Calculated properties

RPBE//r²SCAN+rVV10 run on hydroxylated α-cristobalite SiO2(101) (single silanols, 4.9 OH/nm²), reaction O-AlEt2* + N2H4 → O-AlEt(NHNH2)* + C2H6 (co-reactant's ligand exchange; following O-H* + AlEt3 → O-AlEt2* + C2H6; the grafted Al is bonded to one O and one OH of the surface), simulation cell of area 1.63 nm² (remark: not checked against measurements; includes a rearrangement of the surface) finished: adsorption energy prior to reaction (negative values indicate binding) = -0.79 eV